crystal  symmetry  case  functional  remark  surface energy [J/m2]
AlB2-type lutetium diboride  P6/mmm, No. 191  (11-20) face, 6.4 Å film  MACE-MPA-0 (machine-learned potential)  -  2.46
ordered Ba0.5Sr0.5FI  P2_1/m, No. 11  (010) face, 9.1 Å film  DFT (LDA)  doubtful: it includes the strain energy of another functional's geometry  0.38
MgZn3O4  P3m1  (11-20) surface, 6.5 Å film  DFT-PBEsol  -  1.13
CdHg2Te3  Imm2, No. 44  (010) face, 20.7 Å film  SevenNet-0 (machine-learned potential)  -  0.08